Computed values

Crystal & Case & Theory & Remark & Result \\
\hline
reaction Co(CH3CH(CH2)NC(CH3)NCH(CH3)CH3)* → Co* + CH3CH(CH2)NC(CH3)NCH(CH3)CH3* on Co/Si-terminated CoSi(100) precovered with 15.4 Si per nm² & in-plane cell area 1.56 nm² & harmonic transition-state theory on rev-vdW-DF2 & this method missed its lab check on clean surfaces' barriers; the surface itself rearranges; the layer rearranges into a lower form than its reference; an adsorbed state may be short-lived; the layer is metastable & log10 of the reverse rate constant in s⁻¹ at 300 °C, per site at unit coverages -0.5 \\
reaction H2* → 2 H* on Ru(10-15) precovered with 1.8 chd per nm² & 1.69 nm² cell, chd: 1,3-cyclohexadiene & harmonic transition-state theory on r²SCAN+rVV10//rev-vdW-DF2 & the same calculation in rev-vdW-DF2 missed its lab check on clean surfaces' barriers & log10 of the reverse rate constant in s⁻¹ at 300 °C, per site at unit coverages 6.3; log₁₀ of the reaction probability per gas-surface collision at 300 °C, without blocking by the layer 0.0 \\
dissociation of adsorbed AlH(CH3)2 into adsorbed Al(CH3)2 and H on Al/Co-terminated CoAl(110) with 14.3 preadsorbed Al atoms per nm² & in-plane cell area 0.91 nm² & harmonic transition-state theory on RPBE//rev-vdW-DF2 & an adsorbed state may be short-lived & log10 of the reverse rate constant in s⁻¹ at 300 °C, per site at unit coverages 11.7 \\
H transfer to the surface (SiHCl3* → SiCl3* + H*) on the Si-terminated Mo3Si(110) slab with a preadsorbed C layer of 8.9 atoms nm⁻² & in-plane cell area 1.35 nm² & harmonic transition-state theory on rev-vdW-DF2 & this method missed its lab check on clean surfaces' barriers; the surface itself rearranges; an adsorbed state may be short-lived; may include a further rebuilding of the surface & log10 of the reverse rate constant in s⁻¹ at 300 °C, per site at unit coverages -1.7 \\
reaction Rh(EtCp)(chd)* + H* → Rh(chd)* + EtCpH* on Rh(211) & EtCpH: 1-ethylcyclopentadiene, chd: 1,3-cyclohexadiene & harmonic transition-state theory on RPBE//rev-vdW-DF2 & the path may rise further; only an estimate, as no saddle converged & log10 of the reverse rate constant in s⁻¹ at 300 °C, per site at unit coverages -24.6 \\
SiHI2* → SiI2* + H* on Ru/Si-terminated CsCl-type RuSi(110) with 14.4 F/nm² preadsorbed & in-plane cell area 0.97 nm² & harmonic transition-state theory on rev-vdW-DF2 & this method missed its lab check on clean surfaces' barriers; the surface itself rearranges; the layer rearranges into a lower form than its reference; an adsorbed state may be short-lived; the layer has a lower arrangement that the search missed; the search may have missed a lower arrangement of the layer; may include a further rebuilding of the surface; the layer is metastable; only an estimate, as no saddle converged; may be too fast, as any rise to the separated fragments isn't counted & log10 of the reverse rate constant in s⁻¹ at 300 °C, per site at unit coverages 2.8 \\
NH3* → NH2* + H* on Mo(110) precovered with 12.5 CO/nm² & in-plane cell area 1.12 nm² & harmonic transition-state theory on optB88-vdW//rev-vdW-DF2 & the same calculation in rev-vdW-DF2 missed its lab check on clean surfaces' barriers & log10 of the reverse rate constant in s⁻¹ at 300 °C, per site at unit coverages 3.6 \\
elementary step WO2Cl2* → WO2Cl* + Cl* on the Si termination of tetragonal WSi2(112) at 12.9 nm⁻² O precoverage & in-plane cell area 1.24 nm² & harmonic transition-state theory on r²SCAN+rVV10//rev-vdW-DF2 & the same calculation in rev-vdW-DF2 missed its lab check on clean surfaces' barriers; the surface itself rearranges; the layer rearranges into a higher form than its reference, and a lower one may exist; may include a further rebuilding of the surface & log10 of the reverse rate constant in s⁻¹ at 300 °C, per site at unit coverages -11.3 \\
reaction Al(EtCp)I* → AlI* + (EtCp)* on Al-terminated NiAl(100) & - & harmonic transition-state theory on RPBE//rev-vdW-DF2 & the barrier may be far too high, as the path may not begin at the reactant's lowest pose & log10 of the reverse rate constant in s⁻¹ at 300 °C, per site at unit coverages -1.1 \\
the reaction CH3CH2I* → CH3CHI* + H* on Ir(111) precovered with 7.8 CO per nm² & 1.03 nm² cell & harmonic transition-state theory on optB88-vdW//rev-vdW-DF2 & the same calculation in rev-vdW-DF2 missed its lab check on clean surfaces' barriers; the layer rearranges into a higher form than its reference, and a lower one may exist; an adsorbed state may be short-lived; the barrier may be too high, as the path starts above the reactants' lowest state & log10 of the reverse rate constant in s⁻¹ at 300 °C, per site at unit coverages 4.3 \\
dissociation of SiH2I2* into SiHI2* and H* on the Si-terminated C54 TiSi2(111) surface precovered with 5.9 I atoms/nm² & in-plane cell area 1.36 nm² & harmonic transition-state theory on optB88-vdW//rev-vdW-DF2 & the same calculation in rev-vdW-DF2 missed its lab check on clean surfaces' barriers; the surface itself rearranges; the layer rearranges into a higher form than its reference, and a lower one may exist; the layer has a lower arrangement that the search missed; only an estimate, as no saddle converged & log10 of the reverse rate constant in s⁻¹ at 300 °C, per site at unit coverages 1.7 \\
Cl transfer to the surface (SiHCl3* → SiHCl2* + Cl*) on the Si-terminated TaSi2(10-12) slab with a preadsorbed I layer of 6.5 atoms nm⁻² & in-plane cell area 1.53 nm² & harmonic transition-state theory on rev-vdW-DF2 & this method missed its lab check on clean surfaces' barriers; the surface itself rearranges; the layer rearranges into a higher form than its reference, and a lower one may exist; an adsorbed state may be short-lived; the search may have missed a lower arrangement of the layer & log10 of the reverse rate constant in s⁻¹ at 300 °C, per site at unit coverages -1.6 \\
CoCl2* ⟶ CoCl* + Cl* on a 9.0 nm⁻² Cl-precovered, Si-terminated CoSi2(111) surface & in-plane cell area 1.12 nm² & harmonic transition-state theory on RPBE//rev-vdW-DF2 & the surface itself rearranges; the layer rearranges into a higher form than its reference, and a lower one may exist; the saddle has no imaginary mode on a rigid slab; may include a further rebuilding of the surface; the saddle is mainly another motion than the bond's breaking & log10 of the reverse rate constant in s⁻¹ at 300 °C, per site at unit coverages 5.7 \\
reaction Si2H6* → 2 SiH3* on Ni/Si-terminated NiSi(111) precovered with 1.9 (Cp) per nm² & in-plane cell area 1.54 nm² & harmonic transition-state theory on RPBE//rev-vdW-DF2 & only an estimate, as no saddle converged & log10 of the reverse rate constant in s⁻¹ at 300 °C, per site at unit coverages -7.3; log₁₀ of the reaction probability per gas-surface collision at 300 °C, without blocking by the layer -12.5 \\
bond scission of adsorbed Al(CH3)3Cl that gives Al(CH3)3* and Cl* on nickel (111) & - & harmonic transition-state theory on RPBE//rev-vdW-DF2 & further bonds break past the saddle & log10 of the reverse rate constant in s⁻¹ at 300 °C, per site at unit coverages 7.8 \\
reaction Hf(cyclo[C(CH2)CHCHCHCH])(CH3O)(MeCp)(CH3)* → Hf(CH3O)(MeCp)(CH3)* + cyclo[C(CH2)CHCHCHCH]* on Si-terminated HfSi(210) (axes b < c < a) & - & harmonic transition-state theory on rev-vdW-DF2 & this method missed its lab check on barriers & log10 of the reverse rate constant in s⁻¹ at 300 °C, per site at unit coverages -0.2 \\
SiH3Cl* scission to SiH2Cl* + H* on Si-terminated PtSi (011) (axis convention b < a < c) precovered by 15.8 Si nm⁻² & in-plane cell area 1.58 nm² & harmonic transition-state theory on rev-vdW-DF2 & this method missed its lab check on clean surfaces' barriers; the surface itself rearranges; the layer rearranges into a lower form than its reference; an adsorbed state may be short-lived; the search may have missed a lower arrangement of the layer & log10 of the reverse rate constant in s⁻¹ at 300 °C, per site at unit coverages -2.7 \\
reaction Al(CH3)* → Al* + CH3* on Al-terminated Al3Ti(110) precovered with 5.7 Al(CH3) per nm² & in-plane cell area 1.4 nm² & harmonic transition-state theory on optB88-vdW//rev-vdW-DF2 & the same calculation in rev-vdW-DF2 missed its lab check on clean surfaces' barriers; the layer rearranges into a lower form than its reference; the layer has a lower arrangement that the search missed; the barrier may be too high, as the path starts above the reactants' lowest state; the saddle has no imaginary mode on a rigid slab; the search may have missed a lower arrangement of the layer & log10 of the reverse rate constant in s⁻¹ at 300 °C, per site at unit coverages 6.9 \\
the reaction ZrCl* + H* → Zr* + HCl* on Al-terminated D023-ZrAl3(110) & - & harmonic transition-state theory on rev-vdW-DF2 & this method missed its lab check on barriers; no saddle was found on the path & log10 of the reverse rate constant in s⁻¹ at 300 °C, per site at unit coverages 13.0 \\
reaction AlCpI2* → AlI2* + (Cp)* on Al-terminated Ni2Al3(10-11) & - & harmonic transition-state theory on RPBE//rev-vdW-DF2 & - & log10 of the reverse rate constant in s⁻¹ at 300 °C, per site at unit coverages 2.2; log10 of the probability of reaction per surface impingement from the gas at 300 °C -0.4 \\
reaction Co(tmeda)Cl2* + Si(CH3)3* → Co(tmeda)Cl* + SiCl(CH3)3* on Co(0001) & tmeda: tetramethylethylenediamine & harmonic transition-state theory on rev-vdW-DF2 & this method missed its lab check on barriers; a pose with a barely broken bond is lower; the barrier may be far too high, as the path may not begin at the reactant's lowest pose; the path may not begin at the reactant's pose; only an estimate, as no saddle converged & log10 of the reverse rate constant in s⁻¹ at 300 °C, per site at unit coverages 3.0 \\
Pt(CH3)(CO)2(ads) → Pt(CO)2(ads) + CH3(ads) on Pt(111) & - & harmonic transition-state theory on rev-vdW-DF2 & this method missed its lab check on barriers; the barrier may be too low, as DFT didn't follow the whole path; an earlier saddle may be higher & log10 of the reverse rate constant in s⁻¹ at 300 °C, per site at unit coverages 6.3 \\
reaction Ti(Cp)* → Ti* + (Cp)* on Si/Ti-terminated Ti5Si3(0001) & - & harmonic transition-state theory on r²SCAN+rVV10//rev-vdW-DF2 & the same calculation in rev-vdW-DF2 missed its lab check on barriers; run without spin, with rev-vdW-DF2's change with spin added; the program warned about an electronic state & log10 of the reverse rate constant in s⁻¹ at 300 °C, per site at unit coverages 6.5 \\
the reaction Al(C2H5)3* + RuF5* → Al(C2H5)3F* + RuF4* on Al/Ru-terminated RuAl(110) & - & harmonic transition-state theory on rev-vdW-DF2 & this method missed its lab check on barriers; a bond is so stretched that an adsorbate may be little more than its pieces; further bonds break past the saddle & log10 of the reverse rate constant in s⁻¹ at 300 °C, per site at unit coverages -2.7 \\
the reaction CuI* + Al* → AlI* + Cu* on Al-terminated θ-CuAl2(001) precovered with 15.7 Al per nm² & 1.46 nm² cell & harmonic transition-state theory on r²SCAN+rVV10//rev-vdW-DF2 & the same calculation in rev-vdW-DF2 missed its lab check on clean surfaces' barriers; the surface itself rearranges; an adsorbed state may be short-lived; the barrier may be too low, as DFT didn't follow the whole path; DFT didn't follow the whole path & log10 of the reverse rate constant in s⁻¹ at 300 °C, per site at unit coverages 7.2 \\
elementary step *SiH2Br → *SiHBr + *H over Sc/Si-terminated ScSi(010) (lattice parameters ordered c < a < b) & - & harmonic transition-state theory on RPBE//rev-vdW-DF2 & the saddle has no imaginary mode on a rigid slab; a lower minimum than the products' lies just after the saddle & log10 of the reverse rate constant in s⁻¹ at 300 °C, per site at unit coverages 9.8 \\
reaction Ti(N(CH3)2)3(Cp)* → Ti(N(CH3)2)3* + (Cp)* on N/Ti-terminated TiN(100) & - & harmonic transition-state theory on RPBE//rev-vdW-DF2 & the saddle is mainly another motion than the bond's breaking & log10 of the reverse rate constant in s⁻¹ at 300 °C, per site at unit coverages -5.4; log10 of the probability of reaction per surface impingement from the gas at 300 °C -28.9 \\
fragmentation of surface-bound Mo(C6H6)2 into surface-bound Mo(C6H6) and C6H6 on the (001) face of beta-Mo2N terminated by molybdenum and nitrogen & - & harmonic transition-state theory on RPBE//rev-vdW-DF2 & the path may rise further; a lower path, on which other bonds change too, may exist; only an estimate, as no saddle converged & log10 of the reverse rate constant in s⁻¹ at 300 °C, per site at unit coverages -17.1; log10 of the probability of reaction per surface impingement from the gas at 300 °C -17.2 \\
Ir(CH2CHCH2)* scission to Ir(CH2CHCH)* + H* on Si-terminated IrSi (011) (axis convention b < a < c) precovered by 15.3 Si nm⁻² & in-plane cell area 1.57 nm² & harmonic transition-state theory on RPBE//rev-vdW-DF2 & the surface itself rearranges; the layer is metastable & log10 of the reverse rate constant in s⁻¹ at 300 °C, per site at unit coverages -5.2 \\
NH3* + O* -> NH2* + OH* on Hf/N-terminated HfN (100) & - & harmonic transition-state theory on optB88-vdW//rev-vdW-DF2 & the same calculation in rev-vdW-DF2 missed its lab check on barriers & log10 of the reverse rate constant in s⁻¹ at 300 °C, per site at unit coverages 7.7 \\
reaction Al(N(CH3)2)* → Al* + N(CH3)2* on Al/Rh-terminated RhAl(110) precovered with 4.0 Cl per nm² & in-plane cell area 1.01 nm² & harmonic transition-state theory on optB88-vdW//rev-vdW-DF2 & the same calculation in rev-vdW-DF2 missed its lab check on clean surfaces' barriers; the layer rearranges into a higher form than its reference, and a lower one may exist; an adsorbed state may be short-lived; the barrier may be too high, as the path starts above the reactants' lowest state & log10 of the reverse rate constant in s⁻¹ at 300 °C, per site at unit coverages 10.1 \\
reaction Al(CH3)* → Al* + CH3* on Al-terminated Al3Ta(110) precovered with 17.2 Al per nm² & in-plane cell area 1.4 nm² & harmonic transition-state theory on rev-vdW-DF2 & this method missed its lab check on clean surfaces' barriers; the surface itself rearranges; the saddle has no imaginary mode on a rigid slab & log10 of the reverse rate constant in s⁻¹ at 300 °C, per site at unit coverages 9.9 \\